DFT results

CrB-type TiB(100), slab thickness = 9.8 Å by HSEsol => computed band gap 0.00 eV [expt.: bulk TiB (Pnma): band gap 0 eV (a metal, no gap)]
NbO in Pm-3m, No. 221 by SOGGA => density of states within about 0.4 eV of the Fermi level 0.392 states/eV per atom